Simulation summary

Ge(110) bearing one H per top Ge atom, following adsorption of 4.4 HCl per nm², removal of one surface atom as GeHCl2(g), surface area of 1.36 nm² per cell; HSE06//r2SCAN+rVV10 (remark: not checked against measurements; a rebuilt layer, which a real surface needn't reach; an upper bound); removal energy (at the easiest site found, with any ligands taken from the surface): 2.39 eV